DFT results

Calculations on Cu at a Si site of the [001] Σ5 (210) symmetric tilt grain boundary in C1 (CaF2-type) NiSi<sub>2</sub> (Si substitutional site, 0.2 Å off the boundary plane, 1 solute/1.30 nm²) with r2SCAN meta-GGA (remark: not checked against measurements) yield a solute segregation energy, referenced to a substitutional site in bulk NiSi<sub>2</sub> (negative values favour segregation) of 0.09 eV.